Computed values

## zincblende GeSi, Fe-on-Ge substitution, ordered approximant, q = -1 defect with 1 unpaired e⁻, 1E20 defects/cc, free-carrier scattering not included
PBEsol (partly with r2SCAN force constants) + T-matrix and Boltzmann transport results
remark: the same calculation in r2SCAN missed its lab check on dopants that give free carriers; leaves out scattering by the defect's spin or reorientation; rough, as its electronic state depends on the k-points; the real, disordered material conducts heat much less well
κ_lat(200 K): 40.0 W m-1 K-1
κ_lat(400 K): 26.1 W m-1 K-1
κ_lat(600 K): 20.0 W m-1 K-1

## aluminum arsenide, Ru-on-Al substitution, defects of charge +1 at 1 × 10²⁰ cm⁻³, no scattering by free electrons or holes
r2SCAN + T-matrix and Boltzmann transport results
remark: this method missed its lab check on dopants that give free carriers; the defect's scattering is probably a little low
κ_lat(200 K): 62.3 W m-1 K-1
κ_lat(400 K): 35.7 W m-1 K-1
κ_lat(600 K): 25.3 W m-1 K-1